crystal, space group, functional, density [g/cm³], energy above competing phases [meV/atom], cohesive energy [eV/atom]
CaP, P-62m, r²SCAN, 2.45, -35, 4.02